First-principles data

rev-vdW-DF2 gives the dissociation step *CCHNCC → *CCHNC + *C on the (111) facet of Ni a carbon–carbon distance in the transition structure (bond being broken) of 1.98 angstrom, an imaginary frequency of the transition state (magnitude, rigid slab) of 401 cm^-1, a Q_ads^TS (Bader, net) of -1.13 e and a change in forward activation energy on including zero-point energy of -0.06 eV. HSE gives hafnium-site iron (FeHf) in monoclinic HfO₂ (P2₁/c) (charge +2, spin 3, about C1 symmetry, nucleus: O with 3 Hf at 2.14 to 2.21 Å, 2.91 Å from the atom with the most spin) (remark: a lower, rearranged state exists) a spin-up minus spin-down p occupation in the atom's PAW sphere of 0.636 electrons. B2GP-PLYP-D3(BJ)//ωB97X-D3(BJ) predicts that the gas-phase ion-pair formation e⁻ + YOF → YO⁺ + F⁻ + e⁻ (remark: not checked against measurements) has a 0 K thermochemical threshold energy of 8.62 eV. r²SCAN predicts that interstitial oxygen (Oᵢ) in ZrSi (Cmcm) has a defect relaxation volume (192-site supercell) of 8.4 Å3, a distance from the point-defect atom to the closest zirconium atom of 2.14 angstrom and a Bader charge on the O point-defect atom of -1.38 e. HSE gives the boron–vacancy complex (BSi–VN) in β-Si₃N₄ (charge +1, spin 1/2, on the N site with 3 Si at a mean 1.73 Å, about Cs symmetry, nucleus: Si with 3 N at 1.69 to 1.70 Å, with the most spin, mean of 2 alike) (remark: this charge is never the stable one; the isotropic part lacks core polarization) a ²⁹Si HFC Axx (principal value of smallest magnitude) of -189 MHz, a ²⁹Si principal hyperfine coupling constant (intermediate in magnitude) of -190 MHz and a silicon-29 hyperfine interaction along the principal axis of strongest coupling of -263 MHz. rev-vdW-DF2//r2SCAN+rVV10 predicts that the reaction GeH4 → GeH3* + H* on amorphous Al₂O₃ surface with an OH density of 7.2 nm⁻² (cell footprint 1.11 nm²) (remark: r2SCAN+rVV10 missed its lab check on barriers; one patch of a glass that a learned potential made; the slab has a lower form) has an ETS relative to the separated reactants of 1.00 eV. DLPNO-CCSD(T)/CBS//B3LYP-D4 plus ωB97M-V/SMD solvation with no outer waters and a literature proton hydration energy predicts that the reaction [WO₃(H₃SiO₄)]⁻(aq) ⇌ [WO₃(H₂SiO₄)]²⁻(aq) + H⁺(aq) (ligand, in any protonation state: silicate) (remark: the same calculation in ωB97M-V/SMD missed its lab check; the method's mean absolute error on like measurements is 4.4 log units) has an acid dissociation constant (pKa) at 25 °C of 15.7. r2SCAN with semicore states predicts that an O atom (bonded to 2 In and 1 Ga at 1.85 to 2.14 Å) in low-density amorphous InGaZnO₄ (4.75 g/cm³) (defect-free quenched configuration #5) (remark: such values missed their lab check; a learned potential made the glass) has a ¹⁷O quadrupolar coupling constant C_Q of 3.29 MHz. HSE06-D3(BJ)//r2SCAN+rVV10 predicts that bis(dimethylamino)dimethylsilane adsorbed on amorphous SiO₂ surface with an OH density of 4.1 nm⁻² (cell footprint 1.45 nm²) (remark: not checked against measurements; one patch of a glass that a learned potential made; the slab has a lower form) has a molecular ΔE_ads (negative for binding) of -1.28 eV. a mean-field microkinetic model on rev-vdW-DF2 (worse than guessing on published processes) gives thermal ALD of Ru on Ru(0001) from Ru(CH2CHCH2)2(cod), then CH3CH2I, then H2 (doses: 10 Pa for 2 s then 100 Pa for 10 s then 100 Pa for 10 s, with 5 s purges, cod: 1,5-cyclooctadiene) (remark: this model missed its lab check; the model has no sink for the precursor's carbon, so any that stays limits growth; no growth of Ru, with solid C favoured; that may be false, as this functional puts deposition too far uphill) a net GPC (Ru, 100 °C) of 0.00 atoms/nm², a net GPC (Ru, 200 °C) of 0.00 atoms/nm², a net GPC (Ru, 300 °C) of 0.00 atoms/nm² and a net GPC (Ru, 400 °C) of 0.080 atoms/nm². ωB97M-V//r2SCAN+rVV10 gives CH₃ on 2×1-reconstructed Si₀.₅Ge₀.₅(100) with both atoms of each dimer capped by one H (coverage 0.82 per nm², reacted: CH4 (with H from the surface, unbound)) (remark: not checked against measurements; one random arrangement of the alloy; other products may be lower) an energy of reactive adsorption from the gas phase, negative for exothermic adsorption of -1.70 eV. LDA on r2SCAN+rVV10 geometries predicts that Sr in place of Hf at the 180° domain wall on (010) in polar orthorhombic (Pca21) Hf0.5Zr0.5O2 (with the tetragonal pattern kept and the polar layers in register, cations ordered in planes that alternate along c, charge -2, defect at (0, 0, 0) of the non-polar parent's cell, one defect per 53 Å² of wall) (remark: not checked against measurements; the wall slides freely from some places; the wall is held partway through a step, so it depends on the defects' spacing; uncorrected for its images' field, which can attract the wall) has a defect-to-DW binding energy (positive means attraction) of 0.350 eV.